DFT results

compound  space group  case  theory  quadrupole coupling eQVzz/h of ¹¹⁵In [MHz]  net spin on the atom (in its Voronoi cell) [electrons]
bixbyite In2O3  Ia-3  vacancy of In, charge 0, spin 1/2, on the In site with 6 O at a mean 2.19 Å, about C2 symmetry, nucleus: In with 6 O at 2.11 to 2.22 Å, 4.83 Å from the atom with the most spin, mean of 2 alike  DD-PBE0 on HSE06 geometries  -116  0.001